DFT results

ordered Hf0.5Zr0.5O2 (Pc, no. 7), Ga_Hf–H_i pair, polar orthorhombic phase, Hf and Zr in alternate (001) planes, charge 0, C1 symmetry
functional: HSE06 at r²SCAN's lattice
H–O bond length at the defect: 0.973 Å
H...O separation between the hydrogen of the defect and the closest acceptor it points towards: 1.879 Å

alpha-Al2O3 (R-3c, no. 167), V_Al–H_i pair, charge -2, C1 symmetry
functional: RPBE at r²SCAN's lattice
H–O bond length at the defect: 0.993 Å
H...O separation between the hydrogen of the defect and the closest acceptor it points towards: 2.09 Å

wurtzite ZnO (P63mc), Mg on Zn's site next to interstitial H, charge +1, Cs symmetry
functional: HSE06 at r²SCAN's lattice
H–O bond length at the defect: 0.959 Å
H...O separation between the hydrogen of the defect and the closest acceptor it points towards: 2.603 Å
mean Mg–O distance (defect Mg to 4 O neighbours): 1.960 Å

bixbyite In2O3 (Ia-3, no. 206), Si_In–H_i pair, charge +2, C1 symmetry
functional: r2SCAN
H–O bond length at the defect: 0.983 Å
H...O separation between the hydrogen of the defect and the closest acceptor it points towards: 1.756 Å
mean Si–O distance (defect Si to 4 O neighbours): 1.687 Å
net spin magnetic moment: 0 Bohr magnetons

monoclinic Ga2O3, Be_Ga–H_i pair, charge 0, at a 4-fold site of Ga, Cs symmetry
functional: HSE06 at r²SCAN's lattice
H–O bond length at the defect: 0.965 Å
H...O separation between the hydrogen of the defect and the closest acceptor it points towards: 2.277 Å
mean Be–O distance (defect Be to 2 O neighbours): 1.603 Å

anatase TiO2, V_Ti–H_i pair, charge -3, C1 symmetry
functional: r2SCAN
H–O bond length at the defect: 0.987 Å
H...O separation between the hydrogen of the defect and the closest acceptor it points towards: 1.731 Å
net spin magnetic moment: 0 Bohr magnetons

MgO (Fm-3m), vacancy of Mg next to interstitial H, charge -1, C4v symmetry
functional: RPBE at r²SCAN's lattice
H–O bond length at the defect: 0.989 Å
H...O separation between the hydrogen of the defect and the closest acceptor it points towards: 2.419 Å

A-type La2O3, point defect H_i, charge +1, Cs symmetry
functional: PBEsol at r²SCAN's lattice
remark: the structure may be metastable in r2SCAN
H–O bond length at the defect: 0.994 Å
H...O separation between the hydrogen of the defect and the closest acceptor it points towards: 1.917 Å